First-principles data

| formula | space group | case | functional | remark | result |
|---|---|---|---|---|---|
| single Mo atom adsorbed at an A-type, square-microfaceted step of Ag(111) | - | - | transition-state theory on RPBE with r2SCAN+rVV10's prefactor | the same calculation in r2SCAN+rVV10 missed its lab check on barriers; the adatom is metastable, as it's lower once it enters or rearranges the surface; only a scale, as the barrier is under 3 kT | k_terrace per path for hopping (T = 25 °C) 2.6e+11 s⁻¹; k_terrace per path for hopping (T = 100 °C) 3.5e+11 s⁻¹; k_terrace per path for hopping (T = 250 °C) 4.9e+11 s⁻¹; k_terrace per path for hopping (T = 400 °C) 5.9e+11 s⁻¹ |
| MgO | Fm-3m | Sc on Mg's site, charge 0, spin 1/2, about D4h symmetry, nucleus: Sc with 6 O at 2.14 to 2.21 Å, part of the defect and with the most spin | r2SCAN on HSE06 geometries | a mean over unlike nuclei or directions; another electronic state than HSE06's; not a gapped ground state in this method | net unpaired spin inside the atomic Voronoi polyhedron 0.598 electrons |
| pre-reaction complex of the gas-phase ligand exchange ZnCl₂ + SiH₂I₂ → ZnClI + SiH₂ClI | - | multiplicity: singlet | r2SCAN-D4//ωB97X-D3(BJ) | not checked against measurements | ΔH(298 K) relative to separated reactants -28.9 kJ mol⁻¹ |
| purple plague | #225 | substitutional Ca impurity at the Al site, chemical potentials bounded by the elemental phases or spontaneous vacancy formation, competing compounds not considered | PBEsol on r2SCAN geometries | not checked against measurements; may not be converged with the cell's size | solution energy of Ca under Au-rich conditions, relative to bulk Ca 0.08 eV; solution energy of Ca under Al-rich conditions, relative to bulk Ca 0.76 eV |
| aqueous conversion of [Ta(C3H2O4)(C3H3O4)(OH)3]⁻ (distorted octahedral, singlet, ligand bound by 3 carboxyl O, protonated at carboxyl O) to [Ta(C3H2O4)2(OH)2]⁻ (octahedral, singlet, ligand bound by 4 carboxyl O) | - | balanced by liquid water; ligand, in any protonation state: malonate | ωB97M-V/SMD//B3LYP-D4 with no outer waters | not checked against measurements | change in standard Gibbs free energy at 25 °C -17.8 kJ mol⁻¹ |
| hydrolysis of the Si-Si bond in Si(SiH₃)(OH)₂-SiH₃ (a cluster model of silicon) in aqueous solution | - | 2 additional explicit water molecules, pure water, direct pathway without an adduct | PBE0-D3(BJ)/SMD//B3LYP-D4 | this method missed its lab check; the change with temperature is unreliable; a lower path may exist | log10 of the pseudo-first-order Eyring rate constant per bond in s⁻¹ at 80 °C in pure water -2.6; log10 of the pseudo-first-order Eyring rate constant per bond in s⁻¹ at 160 °C in pure water -1.2 |
| α-cristobalite SiO₂(101) slab bearing 4.9 single silanols (≡Si-OH) per square nanometer of surface | - | band of the torsion of OH bonded to Hf (one mode per cell) at the reacting site before the step Hf-O-H* + TiCl4 → Hf-O-TiCl3* + HCl (earlier: HfCl4 binds at O-H and loses Cl as HCl, then H2O replaces the grafted group's Cl with OH, releasing HCl (three times)), A_cell = 1.6 nm² | r2SCAN+rVV10 | less sure, as it couples to atoms that were held | participation of the named motion in the band 76 % |
| outward diffusion of Cl at the Si-terminated tetragonal MoSi2(112) surface | - | 1.2 Cl atoms/nm², from its most stable site up to 2.15 Å deep to that on the surface | r2SCAN+rVV10 on rescaled rev-vdW-DF2 geometries | not checked against measurements; a host atom moved far off its site; metastable, as a structure with a displaced host atom lies over 1 eV lower; a lower route may have been missed; the saddle leads to a state with a displaced host atom; not the effective barrier, as the route passes a lower minimum that would trap the atom | energy of the saddle point relative to the starting site, without zero-point energy 0.14 eV |
| amorphous-phase GaF₃ | - | ligand transfer F* + Sn(acac)2 → acac* + SnF(acac), which hands acac to a top Ga atom (originally bonded to 5 F), A = 1.39 nm² per surface cell | r2SCAN+rVV10 | not checked against measurements; one site of one small amorphous model | energy of adsorption before the reaction step (negative if bound) -1.74 eV; ΔE_r from isolated reactants to desorbed products -1.18 eV; energy of the adsorbed product state with respect to the separated reactants -2.31 eV; desorption energy of the product molecule 1.13 eV |
| HNMe2 adsorbed on InP(100)-(2×2), ending in P dimers with one H each | - | intact molecule, surface coverage 0.72 nm^-2 | ωB97M-V//r2SCAN+rVV10 | not checked against measurements | adsorption energy E_ads (negative = exothermic) -0.69 eV |
| ordered Hf₀.₅Zr₀.₅O₂ | #7 | substitutional C impurity at the O site neighboring a substitutional La impurity at the Hf site, polar orthorhombic phase, Hf and Zr in alternate (001) planes, charge 0, spin 1/2, on the O site with 2 Hf and 2 Zr at a mean 2.19 Å, about C1 symmetry, nucleus: Zr with 6 O at 2.05 to 2.18 Å and 1 C at 2.59 Å, 2.59 Å from the atom with the most spin | HSE | this charge is never the stable one; the isotropic part is numerically unsure by about 3 MHz; the isotropic part lacks core polarization | isotropic ⁹¹Zr HFCC -36.2 MHz |
| reconstructed clean m-HfO₂(001) surface, subsequently with O exchanged for 2 Cl (2.8 per nm²) | - | recoil ejection of HfCl from the surface, HfCl (bridging ligands included) given a 25.31 eV kick normal to and out of the surface, 5 Hf-O, 1 Hf-Cl and 1 Cl-Hf bonds to the surface, Hf lying 3.62 Å below the top atom, 1.06 nm² lateral cell, 0 K, one MD run, desorbing fragment = kicked atoms with retained ligands, minus any that broke loose | r2SCAN molecular dynamics | - | surface-normal kinetic energy of the escaping fragment at 97.28 fs 8.65 eV; surface-normal kinetic energy of the escaping fragment at 116.19 fs 7.17 eV; surface-normal kinetic energy of the escaping fragment at 136.16 fs 6.89 eV; surface-normal kinetic energy of the escaping fragment at 160.57 fs 4.01 eV; surface-normal kinetic energy of the escaping fragment at 185.43 fs 3.63 eV; surface-normal kinetic energy of the escaping fragment at 217.41 fs 3.28 eV |
| cubic yttrium oxide | - | substitutional Ca impurity at the Y site neighboring a H interstitial defect, defect charge 0, at the Y position coordinated by 6 oxygen atoms at 2.28 Å | r²SCAN | - | Bader atomic charge at a single Y site (distance to defect centre: 3.1 Å) 2.19 e; Bader atomic charge at a single Y site (distance to defect centre: 3.2 Å) 2.18 e; Y Bader charge (mean of 2 atoms, 3.4 Å from defect centre) 2.20 e; O Bader charge (mean of 2 atoms, 3.5 Å from defect centre) -1.46 e; Bader atomic charge at a single Y site (distance to defect centre: 4.1 Å) 2.19 e; Bader atomic charge at a single Y site (distance to defect centre: 4.2 Å) 2.21 e |
| Pt2Si | I4/mmm | free-standing 0.8 nm diameter [110] nanowire, 18 atoms per repeat, as Pt12Si6 | r²SCAN | - | calculated band gap 0.03 eV |
| hexagonal lanthanum oxide | - | substitutional Sn impurity at the La site, total magnetic moment 0 μB for q = +1 and 1 μB for q = 0, metastable configuration at q = +1 | HISS | one charge is never the lowest (negative U); the host also self-traps holes; such barriers missed their lab check, and real ones can be far lower | classical h⁺ capture barrier (CCD curve crossing, q_initial = 0) 1.03 eV; Marcus-theory energy barrier to hole capture, initial charge 0 0.62 eV |
| gaseous WCl5(C2H4) | - | name: pentachloro(ethylene)tungsten | binary-encounter-Bethe (BEB) theory on G0W0 levels//ωB97X-D3(BJ) | not checked against measurements | electron-impact TICS at 10 eV 0.107 Å²; electron-impact TICS at 12 eV 0.870 Å²; electron-impact TICS at 15 eV 4.35 Å²; electron-impact TICS at 20 eV 11.2 Å²; electron-impact TICS at 30 eV 20.2 Å²; electron-impact TICS at 50 eV 27.0 Å² |
| wurtzite AlN | P63mc | Sc on Al's site next to a vacancy of Al, charge -2, spin 1/2, about C1 symmetry, nucleus: Sc with 5 N at 1.93 to 2.72 Å, part of the defect, 4.36 Å from the atom with the most spin | DD-PBE0 on HSE06 geometries | not checked against measurements | eQV_zz/h at the ⁴⁵Sc nucleus -32.0 MHz |
| indium zinc oxide (amorphous, 2 In per 1 Zn) | - | In atom (with a share of the trapped electrons; neighbours O at 2.14, 2.16, 2.21 and 2.26 Å; nearest metal In at 3.22 Å; 2.03 Å from the defect) at an O vacancy with one H 4.4 Å away (charge -1; as H on metal; the missing O was bonded to 2 In and 2 Zn; the metals nearest to the vacant site are In at 1.8 Å, In at 2.0 Å, Zn at 2.2 Å, Zn at 3.2 Å and In at 3.5 Å) | LAK ΔSCF on r2SCAN geometries | not checked against measurements; a learned potential made the glass; the structure isn't a minimum in HSE06; it may ionize in a larger cell; metals trap two of the electrons, and in HSE06 such forms are almost never as stable as charge +1; without the cell's charged background, about 0.2 eV higher per unit of positive charge | In 3d core-level shift (CLS) from the mean In binding energy in the pristine film -0.44 eV |
| the transition state of the gas-phase ligand exchange RuH2(O)F2 + SiH4 → RuH3(O)F + SiH3F | - | singlet path | ωB97X-D3(BJ) | - | Si-F distance (forming bond) 2.09 angstrom; MBO of the forming Si–F bond 0.32 |
| amorphous phase of Hf₂Si₂O₅N₂ | - | reaction Si-N + HBr → Si-Br + H-N of one molecule with one Si-N bond, at one 1.78 Å bond picked for a low transition state, with the attacked Si bonded to 2 O and 2 N, and the leaving N to 1 Si and 3 Hf at angles of 98°, 112° and 136° to the bond, before the molecule comes | r2SCAN+rVV10 | a learned potential made the glass | Bader charge on Si at the site of attack 3.15 e; net Bader charge on the departing N -1.98 e |
| amorphous InGaZnO4 of low density (4.75 g/cm³) | - | O atom (bonded to 1 Ga and 2 Zn; 3.59 Å from the defect) at an O vacancy (charge 0; the missing O was bonded to 2 In and 1 Ga; nearest metals In at 1.5 Å, Ga at 1.7 Å, Zn at 2.5 Å, In at 2.7 Å and Ga at 3.0 Å) | r²SCAN | not checked against measurements; a learned potential made the glass; includes a lasting rearrangement of the glass; with the core hole its sign may differ | O 1s binding energy shift in the initial-state approximation, relative to the O mean in the pristine film -0.83 eV; initial-state ΔBE(O 1s) vs. the same atom without the defect 0.01 eV |
| cobalt disilicide | - | large single-layer 2D island on the (111) terrace, fluorite lattice, unreconstructed, island equilibrium shape at 0 K by Wulff construction over the A-type step (close-packed, square microfacet), B-type step (close-packed, triangular microfacet) and [112̄]-oriented open step | RPBE on rescaled PBEsol geometries | the same calculation in r2SCAN+rVV10 missed its lab check | island aspect ratio (maximum width/minimum width) 1.07; A-step share of the island perimeter 0.0 %; fraction of the island perimeter occupied by B steps 67 %; ratio of total open [112̄] step length to island perimeter, L_open/L_tot 33 % |
| HfSiO4 | I41/amd | Ti on Hf's site, charge +1, spin 1/2, about C1 symmetry, nucleus: Ti with 7 O at 1.93 to 2.23 Å, part of the defect, 2.82 Å from the atom with the most spin | DD-PBE0 on HSE06 geometries | not checked against measurements | C_Q(⁴⁷Ti) 31.0 MHz |
| interstitial H near the interface of SiO2 on the polar faces of GaN | - | 4.8 Å into the GaN from interface 2, the N face, (000-1), of GaN against SiO2, bonded to 1 N at charge +1, bonded to 3 Ga at charge -1 | HSE | one site in one model; one charge is only metastable; this method missed its lab check; includes rebonding | trap energy E_T − E_v in GaN band-edge reference, vertical transition 0 → +1 0.05 eV; reorganisation energy released in charge state +1 after vertical charge transition from 0 3.63 eV; mass-weighted structural difference between the equilibrium geometries in charge states +1 and 0 8.3 amu^½ Å |
| amorphous In-Ga-Zn-O (In:Ga:Zn = 3:1:1) | - | Ga atom (bonded to 4 O at 1.81 to 1.94 Å), pristine, quenched model 7 | r2SCAN with semicore states | such values missed their lab check; a learned potential made the glass | ⁷¹Ga C_Q 29.1 MHz |
| surface reaction cyclo[CH(SiI)CHCHCHCH]* → (Cp)* + SiI* on ZrSi₂(021) (Si-terminated, lattice axes ordered c < a < b) | - | - | harmonic transition-state theory on r2SCAN+rVV10//rev-vdW-DF2 | the same calculation in rev-vdW-DF2 missed its lab check on barriers | log10(k_f/s⁻¹) at 200 °C 10.2; log10(k_f/s⁻¹) at 300 °C 10.8; log10(k_f/s⁻¹) at 400 °C 11.3; log10 of the backward rate constant in site⁻¹ s⁻¹ at 300 °C and unit coverages 4.9 |
| SiO2 on the polar faces of 4H-SiC | - | Si atom (bonded to 3 C at 1.90 to 1.95 Å and 1 Si at 2.51 Å; 1.9 Å from the defect's centre; 3.2 Å into the 4H-SiC from the interface at the Si face (0001) of 4H-SiC) at a C vacancy (charge -2; 1.3 Å into the 4H-SiC from the interface at the Si face (0001) of 4H-SiC) in a stack | HSE06 ΔSCF | atoms' shifts narrowly missed their lab check; one small model of the interface; the frozen core made Si's shifts 12% too large in test molecules | ΔE_B(Si 2p) relative to the same atom in the defect-free system -1.97 eV |
| Ba-doped tetragonal (P42/nmc) Hf₀.₅Zr₀.₅O₂ with Ba on 3.12% of cation sites and compensating vacancies on 1.56% of O sites | - | epitaxially strained to the (001) plane of the polar phase at -3% biaxial strain, in its own lowest-energy orientation, single Zr₁₆Hf₁₅BaO₆₃ SQS | DFT-LDA | the same calculation in r2SCAN+rVV10 missed its lab check; the tetragonal cell is distorted, and is tetragonal only on average | relative energy (polar Pca2_1 film = 0) 9.1 meV per formula unit |
| Si/Ti-terminated C54-TiSi₂(131) with one Si atom 2.8 Å below the surface replaced by Ag | - | shortest axis a, longest axis c | RPBE on rescaled rev-vdW-DF2 geometries | the same calculation in rev-vdW-DF2 missed its lab check on pure metals | reaction energy ΔE for host + Ag(s) → Ag-substituted host + Si(s) 2.09 eV; solute segregation energy (zero at the corresponding site 4.6 Å deep, negative where this site is more stable) -0.19 eV |
| Ni(Me-amd)2 adsorbed on Al-terminated NiAl(100) | - | Me-amd: N,N'-dimethylacetamidinate | optB88-vdW//rev-vdW-DF2 | the same calculation in rev-vdW-DF2 missed its lab check on binding energies; some starts fell apart, so it may be short-lived | free energy of adsorption with harmonic vibrational contributions at 200 °C and 10 Pa -4.56 eV; free energy of adsorption with harmonic vibrational contributions at 300 °C and 10 Pa -4.16 eV; free energy of adsorption with harmonic vibrational contributions at 400 °C and 10 Pa -3.77 eV |
| SiH₂(GeH₃)–GeH₃ + H2O (aqueous Si–Ge cleavage, SiGe cluster model) | - | no extra explicit H2O, [etchant] = 1 M, direct route, no adduct | LC-ωPBE-D3(BJ)/SMD//B3LYP-D4 | this method missed its lab check; the change with temperature is unreliable; ωB97M-V's barriers for Ge and SiGe are far above those from measured etch rates | log10 of the pseudo-first-order Eyring rate constant per bond in s⁻¹ at 80 °C in pure water -14.5; log10 of the pseudo-first-order Eyring rate constant per bond in s⁻¹ at 160 °C in pure water -10.2 |
| solid Fe(C9H14P)(C5H5) (C9H14P has SMILES CC(C)(C)[PH+]=C1C=CC=C1) | - | molecular P212121 phase with a 4-formula-unit primitive cell | rev-vdW-DF2 | - | crystal density 1.421 g/cm^3; shortest cell axis length 5.805 angstrom; second-smallest lattice parameter, median(a, b, c) 9.859 angstrom; largest of the lattice parameters a, b and c 22.389 angstrom; lowest Γ-point optical phonon wavenumber 21 cm-1 |